Task: estimate the r2SCAN meta-GGA result for TlAuGeTe3 (Cmcm, No. 63).
Answer: net magnetization 0.00 μB/atom